Crystal & Symmetry & Case & Method & Remark & ²⁹Si isotropic hf coupling (A$_{xx}$ + A$_{yy}$ + A$_{zz}$)/3 [MHz] & Anisotropic ²⁹Si hyperfine constant b (A∥ = a + 2b) [MHz] \\
\hline
hafnon (hafnium silicate) & - & complex formed by hydrogen in an interstitial position and antisite silicon on the hafnium sublattice (H$_{\mathrm{i}}$–Si$_{\mathrm{Hf}}$), charge +2, spin 1/2, about C1 symmetry, nucleus: Si with 5 O at 1.68 to 1.92 Å and 1 Si at 2.51 Å, part of the defect, 3.18 Å from the atom with the most spin & hybrid DFT (HSE06) & the isotropic part lacks core polarization & 0.83 & -0.38 \\
diamond cubic silicon & Fd$\bar{3}$m & complex formed by lithium in an interstitial position and a platinum substitutional (Li$_{\mathrm{i}}$–Pt$_{\mathrm{Si}}$), charge -1, spin 1, about Cs symmetry, nucleus: Si with 4 Si at 2.35 to 2.37 Å, 3.7 Å from the atom with the most spin, mean of 2 alike & r2SCAN on HSE06 geometries & the ground state is unsure; sensitive to the k-mesh; rough, as it's sensitive to the k-mesh; the isotropic part lacks core polarization & -20.5 & -1.99 \\
4H-SiC & P63mc & interstitial Mo, 4H polytype, charge +1, spin 1/2, about C3v symmetry, nucleus: Si with 4 C at 1.86 to 1.89 Å, 4.91 Å from the atom with the most spin, mean of 3 alike & hybrid DFT (HSE06) & the isotropic part lacks core polarization & -5.42 & -0.36 \\
monoclinic hafnium oxide & - & complex formed by nitrogen in an interstitial position and silicon on the hafnium site (N$_{\mathrm{i}}$–Si$_{\mathrm{Hf}}$), charge +2, spin 1/2, about C1 symmetry, nucleus: Si with 4 O at 1.64 to 1.85 Å and 1 N at 1.78 Å, part of the defect, 1.78 Å from the atom with the most spin & DD-PBE0 on HSE06 geometries & the isotropic part lacks core polarization & 25.0 & -0.81 \\
cubic Y2O3 & Ia-3 & Si on Y's site next to a vacancy of Y, charge -1, spin 1/2, on the Y site with 6 O at a mean 2.28 Å and the Y site with 6 O at a mean 2.28 Å, about C1 symmetry, nucleus: Si with 4 O at 1.65 to 1.69 Å, part of the defect, 3.04 Å from the atom with the most spin & DD-PBE0 on HSE06 geometries & this charge is never the stable one; the isotropic part lacks core polarization & 2.38 & -0.45 \\
sapphire (alumina) & - & complex formed by silicon on the aluminum site and hafnium on the aluminum site (SiAl–HfAl), charge +1, spin 1/2, about C3 symmetry, nucleus: Si with 3 O at 1.68 Å, part of the defect and with the most spin & r2SCAN on HSE06 geometries & this charge is never the stable one; the isotropic part lacks core polarization & -1329 & -48.3 \\
beta-silicon nitride & - & technetium on the silicon site (TcSi), charge -2, spin 1/2, about C1 symmetry, nucleus: Si with 4 N at 1.64 to 1.77 Å, 2.94 Å from the atom with the most spin & PBEsol on HSE06 geometries & the isotropic part lacks core polarization & -17.9 & -1.25 \\
zinc-blende Si$_{0.5}$Ge$_{0.5}$ & F$\bar{4}$3m & zinc in an interstitial position (Zn$_{\mathrm{i}}$), an ordered alloy, charge +1, spin 1/2, about Td symmetry, nucleus: Si with 4 Ge at 2.40 Å, 9.91 Å from the atom with the most spin, mean of 12 alike & DD-PBE0 on HSE06 geometries & the isotropic part lacks core polarization & -3.38 & -0.40 \\